Calculated properties

| Formula | Space group | Case | Theory | Remark | Result |
|---|---|---|---|---|---|
| amorphous Ru80P20 with one added Mg atom | - | largest interstitial voids as initial sites, relaxed, arithmetic mean over sites | r²SCAN | a learned potential made the glass | Bader charge of Mg at rest 1.60 e; atoms-in-molecules (AIM) volume of Mg at its stable site 4.7 Å3; on-site magnetic moment of magnesium in its relaxed configuration 0 μ_B; nearest-neighbor distance of Mg in the relaxed structure 2.49 Å |
| cubic WN (tungsten mononitride) | #221 | diffusion of interstitial magnesium | r²SCAN | a structure wasn't relaxed in its final electronic state | Bader atomic charge of magnesium in the transition-state configuration 1.71 e; magnetic moment of Mg at the transition state 0 μ_B; relaxation volume at the saddle point 17.3 Å3; nearest magnesium-nitrogen distance at the transition state 1.92 Å |
| tetragonal AlTiN2 | #141 | diffusion of interstitial magnesium, ordered alloy | r²SCAN | - | Bader atomic charge of magnesium in the transition-state configuration 1.61 e; magnetic moment of Mg at the transition state 0 μ_B; relaxation volume at the saddle point 20.8 Å3; nearest magnesium-nitrogen distance at the transition state 1.83 Å; nearest magnesium-aluminum distance at the transition state 2.11 Å; nearest magnesium-titanium distance at the transition state 2.20 Å |
| antiferrodistortive strontium titanate | - | magnesium on the titanium site neighboring aluminum on the titanium site (MgTi–AlTi), charge -1, atom: Mg with 5 O at 1.97 to 2.02 Å, part of the defect | r²SCAN | - | net Bader charge on Mg in the ground state 1.67 e |